Task: estimate the vdW-DF-cx result for Ba2FeTaO6 (P4/mmm) (-3% biaxial strain in the (001) plane, other dimensions held) (remark: not the ground state).
Answer: average DOS within approximately ±0.2 eV of the Fermi level 0.222 states/eV per atom, electron spin polarization in an energy window around EF -51.76 % and maximum site-projected spin moment 3.170 Bohr magnetons

Q: What does PBE give for PtPdGeSi (P2_1)?
A: The average DOS within approximately ±0.2 eV of the Fermi level is 0.267 states/eV per atom.

Q: What does revPBE give for FeMoPSb (Pm)?
A: The average DOS within approximately ±0.2 eV of the Fermi level is 0.751 states/eV per atom, the electron spin polarization in an energy window around EF is -17.44 % and the maximum site-projected spin moment is 1.128 Bohr magnetons.

Task: estimate the PBE result for LiMg2Ag (Fm-3m).
Answer: average DOS within approximately ±0.2 eV of the Fermi level 0.343 states/eV per atom and mean carrier speed at the Fermi energy 10.37 10⁵ m/s

Q: What does PBEsol give for Mn6SiSnC2 (P4/mmm) (+1.2% biaxial strain in the (001) plane)?
A: The average DOS within approximately ±0.2 eV of the Fermi level is 0.713 states/eV per atom, the electron spin polarization in an energy window around EF is -36.87 %, the maximum site-projected spin moment is 1.021 Bohr magnetons and the average in-plane normal stress (+ tensile, − compressive) is 6.374 GPa.

Task: estimate the PBEsol result for AgCu2Sn (Pmm2) (remark: doubtful).
Answer: average DOS within approximately ±0.2 eV of the Fermi level 0.276 states/eV per atom

Task: estimate the rev-vdW-DF2 result for Cd2Si2As3Br3 (Cm).
Answer: average DOS within approximately ±0.2 eV of the Fermi level 0.171 states/eV per atom

Q: What does PBEsol give for NiCuAl2 (P4/mmm)?
A: The average DOS within approximately ±0.2 eV of the Fermi level is 0.233 states/eV per atom, the mean carrier speed at the Fermi energy is 9.036 10⁵ m/s, the G_Hill is 69.64 GPa, the VRH Young's modulus is 181.2 GPa, the C11 is 196.1 GPa and the C12 is 129.9 GPa.

Q: What does PBE give for CrRu3Si4 (R3) (on the lattice of CrCo3Si4)?
A: The average DOS within approximately ±0.2 eV of the Fermi level is 0.600 states/eV per atom.

Q: What does PBEsol give for WMo3 (P2/m) (+3% uniaxial strain along [100])?
A: The average DOS within approximately ±0.2 eV of the Fermi level is 0.581 states/eV per atom, the mean carrier speed at the Fermi energy is 6.969 10⁵ m/s, the elastic strain energy is 11.87 meV atom⁻¹ and the applied uniaxial stress (σ > 0 for tension) is 8.719 GPa.

Task: estimate the BLYP result for Co3NiGe4 (R3) (-1.6% biaxial strain in the (0001) plane) (remark: doubtful: the k-mesh, or the interpolation on it, may be too coarse).
Answer: average DOS within approximately ±0.2 eV of the Fermi level 0.488 states/eV per atom

Q: What does r2SCAN give for Al2Ni (P-3m1)?
A: The average DOS within approximately ±0.2 eV of the Fermi level is 0.374 states/eV per atom.

Task: estimate the PBEsol result for CuZnO2 (P3m1).
Answer: average DOS within approximately ±0.2 eV of the Fermi level 0.658 states/eV per atom, mean carrier speed at the Fermi energy 2.167 10⁵ m/s and relative energy E_rel (reference: R3m structure) 3.14 meV atom⁻¹

Q: What does PBE give for Zr3Cd (Pm-3m)?
A: The average DOS within approximately ±0.2 eV of the Fermi level is 0.973 states/eV per atom, the mean carrier speed at the Fermi energy is 2.712 10⁵ m/s, the direction-averaged Drude plasma frequency is 3.230 eV and the direction-averaged ρλ is 17.84 10⁻¹⁶ Ω m².

Task: estimate the LDA result for In3AlGaN2Sb3 (Cm).
Answer: average DOS within approximately ±0.2 eV of the Fermi level 0.186 states/eV per atom

Task: estimate the PBE result for Cu2CdZnO4 (P4/mmm).
Answer: average DOS within approximately ±0.2 eV of the Fermi level 0.515 states/eV per atom

Q: What does PBEsol give for Ta3V (P2/m) (-1.6% biaxial strain in the (001) plane)?
A: The average DOS within approximately ±0.2 eV of the Fermi level is 1.444 states/eV per atom, the elastic strain energy is 7.004 meV atom⁻¹ and the average in-plane normal stress (+ tensile, − compressive) is -4.445 GPa.

Q: What does LDA give for BaNi2P2 (I4/mmm)?
A: The average DOS within approximately ±0.2 eV of the Fermi level is 0.737 states/eV per atom.

Task: estimate the PW91 result for χ-WCo3.
Answer: average DOS within approximately ±0.2 eV of the Fermi level 0.660 states/eV per atom, electron spin polarization in an energy window around EF -15.28 % and maximum site-projected spin moment 0.346 Bohr magnetons

Q: What does LDA give for SrCoAsO2 (P4/mmm)?
A: The average DOS within approximately ±0.2 eV of the Fermi level is 1.088 states/eV per atom, the electron spin polarization in an energy window around EF is -49.72 % and the maximum site-projected spin moment is 1.341 Bohr magnetons.

Q: What does PBE+D3(BJ) give for TaSSe (P6_3mc)?
A: The average DOS within approximately ±0.2 eV of the Fermi level is 0.796 states/eV per atom.

Task: estimate the vdW-DF-cx result for Fe6PtPd (P4/mmm).
Answer: average DOS within approximately ±0.2 eV of the Fermi level 1.119 states/eV per atom, electron spin polarization in an energy window around EF -55.07 % and maximum site-projected spin moment 2.676 Bohr magnetons

Task: estimate the PBE result for Ti2CN (R-3m) (+2% biaxial strain in the (0001) plane).
Answer: average DOS within approximately ±0.2 eV of the Fermi level 0.341 states/eV per atom, mean carrier speed at the Fermi energy 5.727 10⁵ m/s, elastic strain energy 13.12 meV atom⁻¹ and average in-plane normal stress (+ tensile, − compressive) 10.88 GPa

Q: What does vdW-DF-cx give for ZrNbCN (P4/mmm) (-1.5% uniaxial strain along [001])?
A: The average DOS within approximately ±0.2 eV of the Fermi level is 0.360 states/eV per atom, the mean carrier speed at the Fermi energy is 7.825 10⁵ m/s, the elastic strain energy is 5.571 meV atom⁻¹ and the applied uniaxial stress (σ > 0 for tension) is -10.49 GPa.